a-SiO2 terminated by OH at an areal density of 4.1 nm⁻², band of the bend of OH bonded to Si (mixed with the antisymmetric N-C stretch of CH3 bonded to N; rock of CH3 bonded to N; the higher in wavenumber of 2 such; 2 modes per cell) at the reacting site before the step O-H* + O-Hf(C5H5)(NMe2)2* → (O)2Hf(C5H5)(NMe2)* + HNMe2 (earlier: HfCp(NMe2)3 binds at O-H and loses NMe2 as HNMe2), lateral cell size 1.5 nm² by r2SCAN+rVV10 (remark: not checked against measurements; one small patch, and a learned potential made the glass) -> infrared intensity (per cell, field normal to the surface) 28 km/mol